First-principles data

HgTl (Pm-3m, cubic), relaxed using the r2SCAN functional by LAK => product ρλ of resistivity and mean free path (constant mean free path) 9.09 ×10⁻¹⁶ Ω m²